Simulation summary

Q: What does GGA-PBEsol give for K2TeO3 (space group P-3) (-1.5% biaxial strain in the (0001) plane)?
A: The (0001) out-of-plane strain is 0.823 %.

Task: estimate the GGA-PBEsol result for ordered W0.8Mo0.2 (space group R-3m) (+1% biaxial strain in the (0001) plane).
Answer: (0001) out-of-plane strain -0.826 %

Q: What does GGA-PBEsol give for Hf2CN (space group R-3m) (+1% biaxial strain in the (0001) plane)?
A: The (0001) out-of-plane strain is -0.606 %.

Q: What does GGA-PBE give for KNbSe2 (space group P63/mmc) (-1% biaxial strain in the (0001) plane)?
A: The (0001) out-of-plane strain is 0.466 %.

Task: estimate the GGA-PBE result for InGaZnO4 (space group R3m) (+0.75% biaxial strain in the (0001) plane).
Answer: (0001) out-of-plane strain -0.710 %

Task: estimate the r²SCAN result for TaW2N3 (space group R32) (+3% biaxial strain in the (0001) plane).
Answer: (0001) out-of-plane strain -1.927 %

Task: estimate the GGA-PBEsol result for ordered Ge0.25Si0.75 (space group R3m) (-2.4% biaxial strain in the (0001) plane).
Answer: (0001) out-of-plane strain 1.130 %

Q: What does GGA-PBE give for Hf2Si3C5 (space group R3m) (+3% biaxial strain in the (0001) plane)?
A: The (0001) out-of-plane strain is -1.677 %.